DFT results

Compound	System	Theory	Shortest Gd–O separation, defect charge +3 [Å]	Gd off-site displacement, q = +3 [Å]	Shortest Gd–O separation, defect charge 0 [Å]	Gd off-site displacement, q = 0 [Å]	Shortest Gd–O separation, defect charge -1 [Å]	Gd off-site displacement, q = -1 [Å]
sinoite (disilicon dinitride oxide)	Si-site Gd	DD-RSH-CAM	2.09	2.49	2.07	0.95	2.06	0.42